Calculated properties

transition state for diffusion of Si into the Al-terminated θ-CuAl2(001) surface, Si coverage 1.4 nm⁻², path between the lowest-energy surface site and the lowest-energy site at 2.15–5 Å depth
functional: rev-vdW-DF2
remark: the saddle leads to a state with a displaced host atom
maximum host-atom displacement Δr_max: 2.35 Å
E_strain(host): 2.75 eV

N(ads) on the (Al,Rh)-terminated (110) face of RhAl, nitrogen in the energetically favored site, area density 1.3 nm⁻²
functional: rev-vdW-DF2
maximum host-atom displacement Δr_max: 0.26 Å
E_strain(host): 0.31 eV

subsurface S_i in TaSi2(10-12) (Si termination), S coverage of 1.0 atoms/nm², most favorable site at most 2.15 Å beneath the surface
functional: rev-vdW-DF2
remark: a host atom moved far off its site; metastable, as a structure with a displaced host atom lies over 1 eV lower
maximum host-atom displacement Δr_max: 1.25 Å
E_strain(host): 4.44 eV

F/Co(0001) (ferromagnetic), fluorine in the energetically favored site, area density 2.1 nm⁻²
functional: rev-vdW-DF2
maximum host-atom displacement Δr_max: 0.07 Å
E_strain(host): 0.08 eV

O in-diffusion saddle point for the Al termination of RuAl(100), adsorbed O at 5.6 nm⁻² (4/cell), least-bound atom only, rest left on the surface, connecting its best site in the top 2.15 Å with its best site 2.15–4.3 Å into the slab
functional: rev-vdW-DF2
remark: the saddle leads to a state with another adatom moved
max. host atom displacement (combined effect of all O in the cell): 1.25 Å
O-induced host strain energy (supercell total for all O atoms): 4.54 eV

subsurface F_i at the Ni-terminated δ-Ni2Si(100) surface, b < a < c, F adlayer at 5.7 nm⁻² (3/cell), most weakly held adatom, most stable subsurface site (≤ 2.15 Å), coadsorbed atoms left on the surface
functional: rev-vdW-DF2
max. host atom displacement (combined effect of all F in the cell): 1.24 Å
F-induced host strain energy (supercell total for all F atoms): 1.47 eV

activated complex for fluorine diffusion into the (210) face of TiSi terminated by silicon and titanium, axes b < c < a, the most weakly bound atom of an adsorbed layer of 10.3 F atoms/nm² (10 per cell), with the others left on the surface, between its most stable site on the surface and that up to 2.15 Å deep
functional: rev-vdW-DF2
max. host atom displacement (combined effect of all F in the cell): 0.78 Å
F-induced host strain energy (supercell total for all F atoms): 3.23 eV

N adatoms on the stepped Ru(10-15) surface, nitrogen in the energetically favored site, area density 1.0 nm⁻²
functional: rev-vdW-DF2
maximum host-atom displacement Δr_max: 0.19 Å
E_strain(host): 0.35 eV

atomic fluorine incorporated interstitially just below the (111)-oriented Rh surface, F coverage 5.3 atoms/nm² (3 per cell), most weakly bound atom at its most stable site 2.15–4.3 Å below the surface, the rest staying adsorbed
functional: rev-vdW-DF2
remark: a host atom moved far off its site; metastable, as a structure with a displaced host atom lies lower
max. host atom displacement (combined effect of all F in the cell): 1.50 Å
F-induced host strain energy (supercell total for all F atoms): 3.65 eV

S in-diffusion saddle point for the Si termination of NbSi2(10-12), 1.0 S atoms per nm², between the lowest-energy surface and subsurface (depth ≤ 2.15 Å) sites
functional: rev-vdW-DF2
remark: the saddle leads to a state with a displaced host atom
maximum host-atom displacement Δr_max: 1.37 Å
E_strain(host): 4.55 eV

S in-diffusion saddle point for the Si termination of NiSi2(111), 2.0 S atoms per nm², between the lowest-energy surface and subsurface (depth ≤ 2.58 Å) sites
functional: rev-vdW-DF2
remark: the saddle leads to a state with a displaced host atom
maximum host-atom displacement Δr_max: 1.59 Å
E_strain(host): 2.94 eV

N at a subsurface interstitial site of the Si-terminated hexagonal-phase MoSi2(10-11) surface, 4 N adatoms per cell (5.6 nm⁻²), the most weakly bound one moved to its preferred subsurface site no deeper than 2.15 Å while the rest remain adsorbed
functional: rev-vdW-DF2
remark: the layer reconstructs the surface, and other reconstructions may be lower; metastable, as a structure with another adatom moved lies lower
max. host atom displacement (combined effect of all N in the cell): 0.97 Å
N-induced host strain energy (supercell total for all N atoms): 3.73 eV

the transition state for diffusion of O into the Si-terminated IrSi(011) surface, axes b < a < c, the most weakly bound atom of an adsorbed layer of 5.1 O atoms/nm² (4 per cell), with the others left on the surface, between its most stable site on the surface and that up to 2.15 Å deep
functional: rev-vdW-DF2
remark: the layer reconstructs the surface, and other reconstructions may be lower; a whole plane shifted sideways, so it may depend on the slab's size; the saddle leads to a state with another adatom moved
max. host atom displacement (combined effect of all O in the cell): 1.66 Å
O-induced host strain energy (supercell total for all O atoms): 3.41 eV

B(ads) on the (Si,Ti)-terminated (0001) face of Ti5Si3, boron in the energetically favored site, area density 2.1 nm⁻²
functional: rev-vdW-DF2
maximum host-atom displacement Δr_max: 0.51 Å
E_strain(host): 0.48 eV

subsurface S_i at the N-terminated ε-TaN(10-11) surface, 1.2 S nm⁻², minimum-energy site for 2.15 Å ≤ depth ≤ 4.3 Å
functional: rev-vdW-DF2
maximum host-atom displacement Δr_max: 0.35 Å
E_strain(host): 3.20 eV

atomic H on the Al-terminated γ-TiAl(110) surface, indices of the four-atom cell, the most weakly bound atom of an adsorbed layer of 10.2 H atoms/nm² (7 per cell), with the others left on the surface, most stable site
functional: rev-vdW-DF2
max. host atom displacement (combined effect of all H in the cell): 0.42 Å
H-induced host strain energy (supercell total for all H atoms): 0.47 eV

subsurface O_i in ScSi(010) (Sc termination), axes c < a < b, the most weakly bound atom of an adsorbed layer of 5.2 O atoms/nm² (3 per cell), with the others left on the surface, most stable site up to 2.15 Å deep
functional: rev-vdW-DF2
max. host atom displacement (combined effect of all O in the cell): 0.37 Å
O-induced host strain energy (supercell total for all O atoms): 1.13 eV

C absorbed interstitially just beneath the NiSi(010) surface with Ni/Si termination, with b < a < c, C loading of 1.7 atoms/nm², energetically preferred site 2.15 to 4.3 Å deep
functional: rev-vdW-DF2
remark: metastable, as a structure with a displaced host atom lies lower
maximum host-atom displacement Δr_max: 0.67 Å
E_strain(host): 1.11 eV

atomic phosphorus on the Si-terminated (112) face of tetragonal WSi2, phosphorus in the energetically favored site, area density 1.2 nm⁻²
functional: rev-vdW-DF2
maximum host-atom displacement Δr_max: 0.34 Å
E_strain(host): 0.35 eV

transition state for diffusion of N into the Si/Ti-terminated C54-TiSi2(131) surface, axes a < b < c, the most weakly bound atom of an adsorbed layer of 5.4 N atoms/nm² (4 per cell), with the others left on the surface, between its most stable site up to 2.15 Å deep and that 2.15 to 4.3 Å deep
functional: rev-vdW-DF2
max. host atom displacement (combined effect of all N in the cell): 0.94 Å
N-induced host strain energy (supercell total for all N atoms): 3.21 eV